First-principles data

MoC (molybdenum monocarbide) (space group P-6m2), vacancy-mediated migration of zirconium, substituting for Mo, as a complex with a vacant Mo site / PBEsol on r2SCAN geometries (remark: the same calculation in r2SCAN missed its lab check) / diffusion activation energy at constant vacancy concentration 2.66 eV
W2C (tungsten hemicarbide) (space group P-31m), vacancy-mediated migration of platinum, substituting for W, as a complex with a vacant W site / PBEsol on r2SCAN geometries (remark: the same calculation in r2SCAN missed its lab check) / diffusion activation energy at constant vacancy concentration 2.62 eV
RuSi (ruthenium monosilicide) (space group Pm-3m), vacancy-mediated migration of antimony, from substitutional Sb on the Ru sublattice plus an Ru vacancy, the most stable pair having Sb on an Si site / optB86b-vdW on r2SCAN geometries (remark: the same calculation in r2SCAN missed its lab check; may not be converged with the cell's size; an upper bound) / diffusion activation energy at constant vacancy concentration 2.39 eV
ZrSi2 (zirconium disilicide) (space group Cmcm), vacancy-mediated migration of nickel, Zr-site substitution with a V_Zr partner, c < a < b setting / RPBE on r2SCAN geometries (remark: the same calculation in r2SCAN missed its lab check) / diffusion activation energy at constant vacancy concentration 3.14 eV
IrSi (iridium monosilicide) (space group Pnma), vacancy-mediated migration of tantalum, substitutional on the Ir site, paired with an Ir vacancy, b < a < c setting / r²SCAN (remark: this method missed its lab check; an upper bound) / diffusion activation energy at constant vacancy concentration 3.13 eV
Mo3Al (space group Pm-3n), vacancy-mediated migration of lanthanum, substituting for Mo, as a complex with a vacant Mo site / RPBE on r2SCAN geometries (remark: the same calculation in r2SCAN missed its lab check) / diffusion activation energy at constant vacancy concentration 2.16 eV
RhSi (space group Pnma), Zr migration by the vacancy mechanism, on Rh's site, paired with a vacancy of Rh, axes b < a < c / r²SCAN (remark: this method missed its lab check; may not be converged with the cell's size; an upper bound) / diffusion activation energy at constant vacancy concentration 2.28 eV
Ti3SiC2 (titanium carbosilicide) (space group P63/mmc), vacancy-mediated migration of iridium, substituting for Si, as a complex with a vacant Si site / optB86b-vdW on r2SCAN geometries (remark: the same calculation in r2SCAN missed its lab check) / diffusion activation energy at constant vacancy concentration 0.65 eV
NiAl (nickel monoaluminide) (space group Pm-3m), vacancy-mediated migration of tin, from substitutional Sn on the Ni sublattice plus an Ni vacancy, the most stable pair having Sn on an Al site / r²SCAN (remark: this method missed its lab check; an upper bound) / diffusion activation energy at constant vacancy concentration 1.96 eV
TaB2 (tantalum diboride) (space group P6/mmm), vacancy-mediated migration of titanium, substituting for Ta, as a complex with a vacant Ta site / r²SCAN (remark: this method missed its lab check; the ideal crystal is unstable in this method) / diffusion activation energy at constant vacancy concentration 6.29 eV
Ru2Al3 (space group I4/mmm), vacancy-mediated migration of lithium, substituting for Ru, as a complex with a vacant Ru site / PBEsol on r2SCAN geometries (remark: the same calculation in r2SCAN missed its lab check; an upper bound) / diffusion activation energy at constant vacancy concentration 2.88 eV
MoN (space group Pnma), Rh migration by the vacancy mechanism, on Mo's site, paired with a vacancy of Mo, axes b < c < a / RPBE on r2SCAN geometries (remark: the same calculation in r2SCAN missed its lab check; the perfect host can distort, which makes this less sure) / diffusion activation energy at constant vacancy concentration 2.27 eV
NbB2 (niobium diboride) (space group P6/mmm), vacancy-mediated migration of antimony, substituting for Nb, as a complex with a vacant Nb site / r²SCAN (remark: this method missed its lab check; the ideal crystal is unstable in this method) / diffusion activation energy at constant vacancy concentration 4.58 eV
NiSi2 (nickel disilicide) (space group Fm-3m), vacancy-mediated migration of gallium, substituting for Si, as a complex with a vacant Si site / RPBE on r2SCAN geometries (remark: the same calculation in r2SCAN missed its lab check; an upper bound) / diffusion activation energy at constant vacancy concentration 1.27 eV
WC (tungsten monocarbide) (space group P-6m2), vacancy-mediated migration of lanthanum, substituting for W, as a complex with a vacant W site / r²SCAN (remark: this method missed its lab check; may not be converged with the cell's size) / diffusion activation energy at constant vacancy concentration 2.57 eV
RhAl (rhodium aluminide) (space group Pm-3m), vacancy-mediated migration of lanthanum, substituting for Al, as a complex with a vacant Al site / r²SCAN (remark: this method missed its lab check; an upper bound) / diffusion activation energy at constant vacancy concentration 1.66 eV
TaN (space group P-6m2), Ir migration by the vacancy mechanism, on N's site, paired with a vacancy of N / optB86b-vdW on r2SCAN geometries (remark: the same calculation in r2SCAN missed its lab check) / diffusion activation energy at constant vacancy concentration 2.48 eV
Ta2AlC (space group P63/mmc), vacancy-mediated migration of cadmium, substituting for Al, as a complex with a vacant Al site / optB86b-vdW on r2SCAN geometries (remark: the same calculation in r2SCAN missed its lab check) / diffusion activation energy at constant vacancy concentration 0.71 eV
Ta2C (ditantalum carbide) (space group P-3m1), vacancy-mediated migration of sodium, substituting for Ta, as a complex with a vacant Ta site / PBEsol on r2SCAN geometries (remark: the same calculation in r2SCAN missed its lab check) / diffusion activation energy at constant vacancy concentration 2.67 eV
Mo2C (molybdenum hemicarbide) (space group Pbcn), vacancy-mediated migration of titanium, substituting for Mo, with an Mo vacancy partner, cell setting a < c < b / optB86b-vdW on r2SCAN geometries (remark: the same calculation in r2SCAN missed its lab check) / diffusion activation energy at constant vacancy concentration 2.65 eV
Ti2CN (space group I41/amd), vacancy-mediated migration of vanadium, ordered compound, not a random alloy, X_Ti–V_Ti pair (X = migrating atom) / optB86b-vdW on r2SCAN geometries (remark: the same calculation in r2SCAN missed its lab check) / diffusion activation energy at constant vacancy concentration 4.13 eV
V2N (divanadium nitride) (space group P-31m), vacancy-mediated migration of calcium, V-site substitutional–vacancy pair, vacancy also on the V site / PBEsol on r2SCAN geometries (remark: the same calculation in r2SCAN missed its lab check) / diffusion activation energy at constant vacancy concentration 2.23 eV
Ni2Al3 (space group P-3m1), vacancy-mediated migration of molybdenum, substituting for Al, as a complex with a vacant Al site / PBEsol on r2SCAN geometries (remark: the same calculation in r2SCAN missed its lab check) / diffusion activation energy at constant vacancy concentration 0.75 eV
TiB2 (titanium diboride) (space group P6/mmm), vacancy-mediated migration of chromium, substituting for Ti, as a complex with a vacant Ti site / r²SCAN (remark: this method missed its lab check; may not be converged with the cell's size) / diffusion activation energy at constant vacancy concentration 5.43 eV
ZrN (zirconium(III) nitride) (space group Fm-3m), vacancy-mediated migration of osmium, substituting for Zr, as a complex with a vacant Zr site / RPBE on r2SCAN geometries (remark: the same calculation in r2SCAN missed its lab check; a structure wasn't relaxed in its final electronic state) / diffusion activation energy at constant vacancy concentration 2.19 eV
VN (space group P-6m2), Cd migration by the vacancy mechanism, on N's site, paired with a vacancy of N / r²SCAN (remark: this method missed its lab check; a structure wasn't relaxed in its final electronic state; an upper bound) / diffusion activation energy at constant vacancy concentration 2.61 eV
Ti2N (dititanium nitride) (space group P42/mnm), vacancy-mediated migration of rhenium, substituting for Ti, as a complex with a vacant Ti site / PBEsol on r2SCAN geometries (remark: the same calculation in r2SCAN missed its lab check) / diffusion activation energy at constant vacancy concentration 3.32 eV
NbN (niobium(III) nitride) (space group P-6m2), vacancy-mediated migration of lithium, substituting for Nb, as a complex with a vacant Nb site / r²SCAN (remark: this method missed its lab check) / diffusion activation energy at constant vacancy concentration 1.50 eV
IrAl (space group Pm-3m), vacancy-mediated migration of germanium, substituting for Al, as a complex with a vacant Al site / PBEsol on r2SCAN geometries (remark: the same calculation in r2SCAN missed its lab check; an upper bound) / diffusion activation energy at constant vacancy concentration 2.08 eV
ZrC (zirconium(IV) carbide) (space group Fm-3m), vacancy-mediated migration of tin, substituting for C, as a complex with a vacant C site / r²SCAN (remark: this method missed its lab check) / diffusion activation energy at constant vacancy concentration 3.00 eV
Al3Sc (scandium trialuminide) (space group Pm-3m), vacancy-mediated migration of bismuth, substituting for Al, as a complex with a vacant Al site / optB86b-vdW on r2SCAN geometries (remark: the same calculation in r2SCAN missed its lab check) / diffusion activation energy at constant vacancy concentration 0.53 eV
NbC (columbium carbide) (space group Fm-3m), vacancy-mediated migration of indium, substituting for C, as a complex with a vacant C site / RPBE on r2SCAN geometries (remark: the same calculation in r2SCAN missed its lab check; the ideal crystal is unstable in this method) / diffusion activation energy at constant vacancy concentration 2.62 eV